Computed values

triclinic C9H15N5O3 (space group P-1, #2) by r2SCAN+rVV10 → bulk over shear modulus 2.41, longitudinal sound speed 4.19 km/s, transverse sound speed 2.17 km/s, mean sound speed 2.42 km/s, Debye temperature 362 K, minimum lattice thermal conductivity 1.2 W/(m K)
triclinic Sr3LaBi4Cu2O12 (space group P1, #1) by r2SCAN+rVV10 (remark: metallic, and in good metals electrons carry most of the heat) → bulk over shear modulus 1.87, longitudinal sound speed 3.75 km/s, transverse sound speed 2.10 km/s, mean sound speed 2.33 km/s, Debye temperature 278 K, minimum lattice thermal conductivity 0.71 W/(m K)
trigonal Cd5TeSe4 (space group P3m1, #156) by r2SCAN+rVV10 → bulk over shear modulus 3.72, longitudinal sound speed 3.50 km/s, transverse sound speed 1.56 km/s, mean sound speed 1.76 km/s, Debye temperature 169 K, minimum lattice thermal conductivity 0.39 W/(m K)
tetragonal TaNbMo6 (space group P4/mmm, #123) by r2SCAN (remark: metallic, and in good metals electrons carry most of the heat) → bulk over shear modulus 2.32, longitudinal sound speed 6.05 km/s, transverse sound speed 3.17 km/s, mean sound speed 3.54 km/s, Debye temperature 418 K, minimum lattice thermal conductivity 1.1 W/(m K)
hexagonal Sc2Ni4P3 (space group P-62m, #189) by r2SCAN (remark: metallic, and in good metals electrons carry most of the heat) → bulk over shear modulus 1.94, longitudinal sound speed 7.00 km/s, transverse sound speed 3.87 km/s, mean sound speed 4.31 km/s, Debye temperature 547 K, minimum lattice thermal conductivity 1.5 W/(m K)
hexagonal TiMn6Si6 (space group P6/mmm, #191) by r2SCAN (remark: metallic, and in good metals electrons carry most of the heat) → bulk over shear modulus 1.32, longitudinal sound speed 7.93 km/s, transverse sound speed 4.87 km/s, mean sound speed 5.38 km/s, Debye temperature 687 K, minimum lattice thermal conductivity 1.8 W/(m K)
tetragonal FeBe12 (space group I4/mmm, #139) by r2SCAN (remark: metallic, and in good metals electrons carry most of the heat) → bulk over shear modulus 0.95, longitudinal sound speed 10.6 km/s, transverse sound speed 7.00 km/s, mean sound speed 7.66 km/s, Debye temperature 1134 K, minimum lattice thermal conductivity 3.4 W/(m K)
orthorhombic LaScZn10 (space group Pmmm, #47) by r2SCAN (remark: metallic, and in good metals electrons carry most of the heat) → bulk over shear modulus 1.82, longitudinal sound speed 4.69 km/s, transverse sound speed 2.65 km/s, mean sound speed 2.94 km/s, Debye temperature 343 K, minimum lattice thermal conductivity 0.85 W/(m K)
SrSnF6 (space group Fm-3m) by r2SCAN → bulk over shear modulus 2.70, longitudinal sound speed 4.95 km/s, transverse sound speed 2.46 km/s, mean sound speed 2.76 km/s, Debye temperature 298 K, minimum lattice thermal conductivity 0.72 W/(m K)
tetragonal Sr2CoRhSi2 (space group P-4m2, #115) by r2SCAN+rVV10 (remark: metallic, and in good metals electrons carry most of the heat) → bulk over shear modulus 1.32, longitudinal sound speed 4.27 km/s, transverse sound speed 2.62 km/s, mean sound speed 2.89 km/s, Debye temperature 300 K, minimum lattice thermal conductivity 0.64 W/(m K)
tetragonal Co3Ru (space group I4/mmm, #139) by r2SCAN (remark: metallic, and in good metals electrons carry most of the heat) → bulk over shear modulus 2.58, longitudinal sound speed 5.75 km/s, transverse sound speed 2.91 km/s, mean sound speed 3.26 km/s, Debye temperature 425 K, minimum lattice thermal conductivity 1.2 W/(m K)
tetragonal Ba2HfTe2S2 (space group I4/mmm, #139) by r2SCAN+rVV10 → bulk over shear modulus 1.83, longitudinal sound speed 3.89 km/s, transverse sound speed 2.19 km/s, mean sound speed 2.44 km/s, Debye temperature 231 K, minimum lattice thermal conductivity 0.47 W/(m K)
orthorhombic ZnMnF4 (space group Pnc2, #30) by r2SCAN+U → bulk over shear modulus 3.26, longitudinal sound speed 5.45 km/s, transverse sound speed 2.54 km/s, mean sound speed 2.86 km/s, Debye temperature 371 K, minimum lattice thermal conductivity 1.1 W/(m K)
monoclinic BaSrSn4 (space group P2/m, #10) by r2SCAN (remark: metallic, and in good metals electrons carry most of the heat) → bulk over shear modulus 1.73, longitudinal sound speed 3.45 km/s, transverse sound speed 1.97 km/s, mean sound speed 2.19 km/s, Debye temperature 200 K, minimum lattice thermal conductivity 0.39 W/(m K)
Ba3Mg2Ag4Zn2 (space group P-3m1) by r2SCAN (remark: metallic, and in good metals electrons carry most of the heat) → bulk over shear modulus 4.61, longitudinal sound speed 2.83 km/s, transverse sound speed 1.16 km/s, mean sound speed 1.32 km/s, Debye temperature 127 K, minimum lattice thermal conductivity 0.30 W/(m K)
orthorhombic sodium yttrium orthosilicate (space group Pnma, #62) by r2SCAN → bulk over shear modulus 1.94, longitudinal sound speed 6.89 km/s, transverse sound speed 3.81 km/s, mean sound speed 4.25 km/s, Debye temperature 536 K, minimum lattice thermal conductivity 1.5 W/(m K)